PBE predicts that layered rock-salt sodium indate (on the lattice of CuInO2) (remark: doubtful) has a directionally averaged hole effective mass (harmonic mean) of 1.748 m₀.
r2SCAN+D3(BJ) gives CdCl2-type CdBr2 (R-3m) (+1.5% uniaxial strain along [11-20]) (remark: doubtful) a directionally averaged hole effective mass (harmonic mean) of 1.253 m₀.
PBEsol predicts that Ga₃P₂As (I4̄m2) has a directionally averaged hole effective mass (harmonic mean) of 0.166 m₀, an isotropic shear modulus μ (Hill approximation) of 49.59 GPa, a Hill-averaged Young's modulus of 123.1 GPa, a single-crystal elastic constant C11 of 154.6 GPa and a single-crystal elastic constant C12 of 27.45 GPa.
WC predicts that Sr₂ZnN₂ (I4/mmm) (remark: doubtful) has a directionally averaged hole effective mass (harmonic mean) of 0.787 m₀.
PBE gives ordered In₀.₅Ga₀.₅P (P3m1) a directionally averaged hole effective mass (harmonic mean) of 0.157 m₀.
WC predicts that wurtzite boron nitride (at 7.5 GPa) has a directionally averaged hole effective mass (harmonic mean) of 0.697 m₀.
r2SCAN predicts that rorisite (CaFCl) (P4/nmm) (+1.5% biaxial strain in the (001) plane) (remark: doubtful) has a directionally averaged hole effective mass (harmonic mean) of 1.712 m₀.
LDA predicts that zinc-blende gallium phosphide (at 8 GPa) has a directionally averaged hole effective mass (harmonic mean) of 0.224 m₀. Experimentally, GaP (F-43m) at ambient pressure has a hole mass of 0.6 m_e (weighted average).
PBEsol predicts that ordered Mg₀.₅Zn₀.₅Se (R3m) has a directionally averaged hole effective mass (harmonic mean) of 0.298 m₀, an isotropic shear modulus μ (Hill approximation) of 19.94 GPa, a Hill-averaged Young's modulus of 53.40 GPa, a single-crystal elastic constant C11 of 87.77 GPa and a single-crystal elastic constant C12 of 40.85 GPa.
PBEsol+D3(BJ) gives perovskite potassium magnesium fluoride (remark: doubtful) a directionally averaged hole effective mass (harmonic mean) of 2.393 m₀.
revPBE+D3(BJ) gives ordered Ga₀.₅Al₀.₅N (R3m) a directionally averaged hole effective mass (harmonic mean) of 0.519 m₀.
LDA predicts that AlBN₂ (P4̄m2) (+3% shear strain between [001] and [100]) (remark: doubtful) has a directionally averaged hole effective mass (harmonic mean) of 1.392 m₀.
PBE predicts that ilmenite-type magnesium metasilicate (remark: doubtful) has a directionally averaged hole effective mass (harmonic mean) of 2.284 m₀.
r2SCAN gives ordered In₀.₅Al₀.₅N (R3̄m) (remark: doubtful) a directionally averaged hole effective mass (harmonic mean) of 0.703 m₀.
GLLB-SC predicts that vacancy-ordered double perovskite cesium hexachlorostannate (Fm3̄m) (+0.5% biaxial strain in the (001) plane) (remark: doubtful) has a directionally averaged hole effective mass (harmonic mean) of 2.277 m₀.
GLLB-SC gives rock-salt calcium sulfide (Fm3̄m) (-0.75% biaxial strain in the (001) plane) a directionally averaged hole effective mass (harmonic mean) of 0.587 m₀.
LDA gives zinc-blende CdTe (F-43m) (+0.5% biaxial strain in the (001) plane) a directionally averaged hole effective mass (harmonic mean) of 0.126 m₀, an energy relative to the unstrained structure of 0.189 meV per atom and an average of the two in-plane principal stresses (tension taken as positive) of 0.222 GPa. Measurements on unstrained CdTe (zincblende, F-43m) find a hole mass of 0.66 m_e.
PBE gives O3-NaScO2 (R-3m) (-1% biaxial strain in the (0001) plane) a directionally averaged hole effective mass (harmonic mean) of 0.995 m₀.
PBEsol gives HT-lithium cobalt oxide (-3% biaxial strain in the (10-10) plane) (remark: doubtful) a directionally averaged hole effective mass (harmonic mean) of 3.680 m₀ and an average of the two in-plane principal stresses (tension taken as positive) of -10.92 GPa.
WC gives lithium indium oxide (LiInO₂) (I4₁/amd) (+2% biaxial strain in the (001) plane, other dimensions held) (remark: doubtful) a directionally averaged hole effective mass (harmonic mean) of 1.577 m₀.
PBEsol gives KICl2 (R-3m) a directionally averaged hole effective mass (harmonic mean) of 1.267 m₀, an isotropic shear modulus μ (Hill approximation) of 3.56 GPa, a Hill-averaged Young's modulus of 9.66 GPa, a single-crystal elastic constant C11 of 18.08 GPa and a single-crystal elastic constant C12 of 13.63 GPa.
MS2 predicts that TiSiC2 (P3m1) (+1.5% uniaxial strain along [11-20]) (remark: doubtful: the k-points may have missed a band edge, or a crossing of bands) has a directionally averaged hole effective mass (harmonic mean) of 0.420 m₀.
PBEsol gives pyrite FeS2 (Pa-3) (remark: doubtful) a directionally averaged hole effective mass (harmonic mean) of 2.895 m₀.
PBEsol+D3(BJ) gives KLaTe₂ (R3̄m) a directionally averaged hole effective mass (harmonic mean) of 0.470 m₀.
PBEsol gives T2-MgAl₂C₂ (P3̄m1) (+2% uniaxial strain along [11-20], other dimensions held) (remark: doubtful) a directionally averaged hole effective mass (harmonic mean) of 0.639 m₀.
LDA gives boron phosphide (BP) (P6̄m2) (remark: doubtful) a directionally averaged hole effective mass (harmonic mean) of 0.314 m₀.
r2SCAN predicts that antifluorite sodium telluride has a directionally averaged hole effective mass (harmonic mean) of 0.730 m₀.
PBEsol gives zinc-blende ZnTe (at 0.5 GPa) a directionally averaged hole effective mass (harmonic mean) of 0.185 m₀, an isotropic shear modulus μ (Hill approximation) of 24.39 GPa, a Hill-averaged Young's modulus of 63.45 GPa, a single-crystal elastic constant C11 of 74.02 GPa and a single-crystal elastic constant C12 of 42.63 GPa. In experiments on ZnTe (F-43m) at ambient pressure, the hole mass is 0.6 m_e (300 K), the shear modulus is 23.5 GPa and the Young's modulus is 61.1 GPa. In experiments on ZnTe (cubic, F-43m) at ambient pressure, the C11 is 71.34 GPa (single crystal, 298 K, constant E) and the C12 is 40.9 GPa.
optB88-vdW predicts that HfSiC₂ (R3m) (-2% uniaxial strain along [0001]) (remark: doubtful) has a directionally averaged hole effective mass (harmonic mean) of 1.342 m₀.
mBJ predicts that CaMg₂Sb₂ (P3̄m1) (-0.5% biaxial strain in the (0001) plane) has a directionally averaged hole effective mass (harmonic mean) of 0.276 m₀.
PBEsol+D3(BJ) gives Na₂HgI₄ (P4̄2m) a directionally averaged hole effective mass (harmonic mean) of 1.032 m₀.
PBE gives CdPbSe2 (P-4m2) a directionally averaged hole effective mass (harmonic mean) of 0.686 m₀.